compound	system	method	remark	result
amorphous In-Ga-Zn oxide (In:Ga:Zn = 1:3:2)	O atom (bonded to 2 Ga and 1 Zn; 3.29 Å from the defect) at interstitial H (charge +1; as a hydroxyl; nearest metals Zn at 2.4 Å, Zn at 2.5 Å, Ga at 2.6 Å, Zn at 2.7 Å and In at 2.7 Å)	DFT (r2SCAN)	such values missed their lab check; a learned potential made the glass; the sign means little, as η is near 1	¹⁷O quadrupolar coupling constant C_Q -5.06 MHz; quadrupolar asymmetry 0.95
amorphous indium gallium zinc oxide with an atomic ratio of In:Ga:Zn = 1:3:6	O atom (bonded to 1 In and 3 Zn at 1.93 to 2.21 Å), pristine structure from quench run 3	LAK on r2SCAN geometries	such values missed their lab check; a learned potential made the glass	¹⁷O quadrupolar coupling constant C_Q 2.23 MHz
amorphous In-Ga-Zn oxide (In:Ga:Zn = 2:1:2)	O atom (bonded to 3 In and 1 Zn; 3.65 Å from the defect) at interstitial H (charge -1; as H on metal; nearest metals Zn at 1.7 Å, In at 1.8 Å, In at 2.4 Å, In at 3.1 Å and Zn at 3.6 Å)	LAK on r2SCAN geometries	such values missed their lab check; a learned potential made the glass; usually not the lowest form at this charge	¹⁷O quadrupolar coupling constant C_Q 1.26 MHz
amorphous form of InGaZnO4	O atom (bonded to 2 In, 1 Ga and 1 Zn; 2.83 Å from the defect) at interstitial H (charge -1; as H on metal; nearest metals Zn at 1.7 Å, Zn at 1.7 Å, In at 2.6 Å, Ga at 3.3 Å and Zn at 3.3 Å)	HSE06 on r2SCAN geometries	such values missed their lab check; a learned potential made the glass; usually not the lowest form at this charge	¹⁷O quadrupolar coupling constant C_Q -2.46 MHz
amorphous In-Ga-Zn oxide (In:Ga:Zn = 10:1:1)	O atom (bonded to 2 In, 1 Ga and 1 Zn; 3.04 Å from the defect) at interstitial H (charge +1; as a hydroxyl; nearest metals Zn at 2.2 Å, In at 2.5 Å, In at 2.6 Å, In at 2.7 Å and In at 2.9 Å)	DFT (r2SCAN)	such values missed their lab check; a learned potential made the glass	¹⁷O quadrupolar coupling constant C_Q -2.45 MHz; quadrupolar asymmetry 0.86
amorphous In-Ga-Zn oxide (In:Ga:Zn = 2:1:3)	O atom (bonded to 1 In and 3 Zn at 1.87 to 2.31 Å), defect-free, quenched sample 1	r2SCAN with semicore states	such values missed their lab check; a learned potential made the glass	¹⁷O quadrupolar coupling constant C_Q 2.27 MHz
a-InZnO (In:Zn = 1:1)	O atom (bonded to 2 In and 1 Zn; 2.40 Å from the defect) at interstitial H (charge -1; as H on metal; nearest metals In at 2.0 Å, In at 2.0 Å, Zn at 2.8 Å, In at 2.9 Å and In at 3.8 Å)	LAK on r2SCAN geometries	such values missed their lab check; a learned potential made the glass; usually not the lowest form at this charge	¹⁷O quadrupolar coupling constant C_Q 6.11 MHz
amorphous In-Ga oxide (In:Ga = 1:1)	O atom (bonded to 2 In and 1 Ga; 3.28 Å from the defect) at interstitial H (charge -1; as H on metal; nearest metals Ga at 1.8 Å, In at 2.0 Å, In at 2.7 Å, In at 3.1 Å and In at 3.4 Å)	LAK on r2SCAN geometries	such values missed their lab check; a learned potential made the glass; usually not the lowest form at this charge; includes a lasting rearrangement of the glass	¹⁷O quadrupolar coupling constant C_Q 5.46 MHz